Computed values

With r²SCAN+rVV10, we obtain for Pm6CoBr10 (space group P-1) a volume of 32.3 Å³ per atom. Calculations on Ti2ZnIn (space group P4/mmm) with r²SCAN yield a volume of 17.3 Å³ per atom. With r²SCAN, we obtain for Ru2O3F3 (space group R-3) a bulk over shear modulus of 1.45, a longitudinal sound speed of 5.44 km/s, a transverse sound speed of 3.26 km/s, a mean sound speed of 3.61 km/s, a Debye temperature of 463 K and a minimum lattice thermal conductivity of 1.2 W/(m K). Calculations on Cs6K7 (space group P63/mmc) with r²SCAN yield an elastic constant (C11) of 4.6 GPa, an elastic constant (C12) of 1.7 GPa, an elastic constant (C13) of 1.4 GPa, an elastic constant (C33) of 4.7 GPa and an elastic constant (C44) of 1.0 GPa. With r²SCAN, we obtain for HfTi2Rh3 (space group P4/mmm) an elastic constant (C11) of 251 GPa, an elastic constant (C12) of 173 GPa, an elastic constant (C13) of 155 GPa, an elastic constant (C33) of 328 GPa, an elastic constant (C44) of 51.2 GPa and an elastic constant (C66) of 53.4 GPa. With r²SCAN, we obtain for Ca2Pd4Sb3As (space group P-4m2) a mean Bader charge (Ca) of 1.47 e, a mean Bader charge (Pd) of -0.63 e, a mean Bader charge (Sb) of -0.04 e and a mean Bader charge (As) of -0.30 e. Calculations on BaSn2 (space group P63/mmc) with r²SCAN yield a states at Fermi level with spin-orbit coupling of 0.09 per eV per atom. Calculations on FeAuZn (space group P4/nmm) with r²SCAN yield a sizes of spin moments (with spin-orbit coupling, Fe) of 2.83 μB. With r²SCAN+rVV10, we obtain for Y8Sn3Te4Se (space group R-3m) a volume of 28.9 Å³ per atom. With r²SCAN+rVV10, we obtain for Sn4TeSe3 (space group Pm) a states at Fermi level with spin-orbit coupling of 0.005 per eV per atom. Calculations on Y6RuPd5 (space group Cmmm) with r²SCAN yield a mean Bader charge (Y) of 1.62 e, a mean Bader charge (Ru) of -1.86 e and a mean Bader charge (Pd) of -1.58 e. With r²SCAN, we obtain for Li2Eu5O8 (space group C2/m) a shear modulus of 53.9 GPa, a Young's modulus of 142 GPa, a Poisson ratio of 0.31, a density of 7.59 g/cm³, a hydrostatic bulk modulus of 124 GPa and a universal anisotropy index of 1.6. Calculations on Ti2Si (space group P-62m) with r²SCAN yield a shear modulus of 88.7 GPa, a Young's modulus of 222 GPa, a Poisson ratio of 0.25, a density of 4.38 g/cm³, a hydrostatic bulk modulus of 146 GPa and a universal anisotropy index of 0.26. With r²SCAN+U+rVV10, we obtain for Tl2FeSbF6 (space group P21/m) an energy of formation of -2.05 eV per atom. Calculations on CaScS2F (space group P4/nmm) with r²SCAN yield a distance to the next valence band of 0.00 eV. Calculations on PdSi3As2 (space group P1) with r²SCAN yield an interband ε2 (0.5 eV) of 2.0, an interband ε2 (0.75 eV) of 6.2, an interband ε2 (1 eV) of 14, an interband ε2 (1.25 eV) of 16, an interband ε2 (1.5 eV) of 17 and an interband ε2 (2 eV) of 21.